[r²SCAN+D4] thiodithiazyl dichloride (N2S3Cl2) (space group P21), two-dimensional crystal, 2-layer: direction-averaged hole mass mh (harmonic mean) = 1.924 m_e
[r²SCAN+SOC] Sr4Cu3Ga (space group Pmm2), substitutional Pt impurity at the Cu site (site 2 of 3), 1 out of 12: electronic density of states near the Fermi level (within about 0.4 eV) = 0.636 states/eV per atom
[PET-MAD-S 1.6 (machine-learned potential)] La3AuGa2 (space group P4/mmm): bulk modulus = 54 GPa
[r2SCAN] TiIn (space group Pmma), (001) surface, film 10.2 angstroms in thickness: electron work function = 4.77 eV
[PBEsol] Na2AgSbBr6 (space group R3), neutral interstitial Na, 30-atom simulation cell, with respect to the elemental phases: formation energy = -0.62 eV
[PBEsol] Cs2SiH2F4 (space group C2/m): formation energy per atom = -2.21 eV atom⁻¹
[BEEF-vdW] ordered In2BiSe0.25S0.75 (space group C222): electronic density of states near the Fermi level (within about 0.4 eV) = 0.327 states/eV per atom
[HSE06] Zr2Ti3Ge4 (space group P21/c), (010) surface, film 13.8 angstroms in thickness: electronic density of states near the Fermi level (within about 0.2 eV) = 0.492 states/eV per atom
[HSE06] gallium tantalate (GaTaO4) (space group Pbcn): cell volume per atom = 10.5 A^3/atom
[optPBE-vdW] Pd8SbTe2 (space group C2/m), (100) surface, film 14.2 angstroms in thickness (remark: doubtful: it includes the strain energy of another functional's geometry): surface energy γ = 0.61 J/m²
[LDA] silver indium telluride (AgInTe2) (space group P3m1), (11-20) surface, film 9.1 angstroms in thickness (remark: doubtful: it includes the strain energy of another functional's geometry): surface energy γ = 0.27 J/m²
[r2SCAN] Ta4Ru3Al (space group P4/mmm), (110) surface, film 10.6 angstroms in thickness: electron work function = 4.49 eV
[PBEsol] t-hafnium oxide, (101) surface, film 8.8 angstroms in thickness: theoretical bandgap = 4.21 eV [observed: bulk HfO2 (phase not stated): band gap 5.6 eV]
[r2SCAN] YRh4NiGa2 (space group P4/mmm), neutral Y-on-Ga antisite (8-fold site), 32-atom host supercell: average nearest-neighbor outward relaxation at the defect site = 0.104 Å, largest displacement of a host atom = 0.110 Å
[r²SCAN+D3(BJ)-ATM+SOC] Nb2Sn (space group I4/mmm), neutral Sn vacancy, 27-atom host supercell: electronic density of states near the Fermi level (within about 0.4 eV) = 0.670 states/eV per atom
[r²SCAN+D3(BJ)] ZrVPt6 (space group P4/mmm), neutral Pt vacancy (next to 8 Pt, 2 V and 2 Zr), 32-atom simulation cell, with respect to the elemental phases: formation energy = 2.25 eV